Within r²SCAN molecular dynamics, the recoil ejection of Cl from the surface of reconstructed amorphous Al2O3 with OH, plus 0.9 HCl per nm² (6.255 eV Cl recoil perpendicular to and away from the surface, site 0.34 Å below the outermost atom, 1 Cl–Al surface bond, cell area 1.11 nm², 0 K, one run) (remark: a learned potential made the glass) is found to have a restoring force on Cl at 8.8 fs of 2.20 eV/Å, a restoring force on Cl at 19.3 fs of 1.93 eV/Å, a restoring force on Cl at 29.8 fs of 1.41 eV/Å, a restoring force on Cl at 41.8 fs of 0.99 eV/Å and a restoring force on Cl at 55.3 fs of 0.65 eV/Å.
The recoil ejection of Cl from the surface of clean Cu(110) surface after addition of 16.7 Cl/nm² (single trajectory, Cl bonded to 2 Cu atoms of the slab and 2.61 Å lower than the highest atom, given 5.866 eV of kinetic energy along the outward normal, 0.72 nm² supercell, T = 0 K) was studied in r²SCAN molecular dynamics, where its restoring force on Cl at 9.37 fs equals 1.49 eV/Å, its restoring force on Cl at 19.5 fs equals 0.50 eV/Å, its restoring force on Cl at 29.69 fs equals 0.71 eV/Å, its restoring force on Cl at 40.27 fs equals 1.36 eV/Å, its restoring force on Cl at 49.9 fs equals 1.47 eV/Å and its restoring force on Cl at 62.9 fs equals 1.27 eV/Å.
Within r²SCAN molecular dynamics, the recoil ejection of Cl from the surface of clean Al(110) surface after addition of 1.1 Cl/nm² (outward normal impulse on an outermost chlorine atom bound to 1 surface aluminum atom, recoil energy 4.867 eV, one trajectory in a 0.90 nm² simulation cell at 0 K) (remark: the fragment may still share charge with the slab where its flight was stopped) is found to have a restoring force on Cl at 10.24 fs of 2.09 eV/Å, a restoring force on Cl at 22.39 fs of 1.82 eV/Å, a restoring force on Cl at 36.6 fs of 1.39 eV/Å, a restoring force on Cl at 50.4 fs of 1.01 eV/Å, a restoring force on Cl at 69.62 fs of 0.73 eV/Å and a restoring force on Cl at 91.81 fs of 0.36 eV/Å.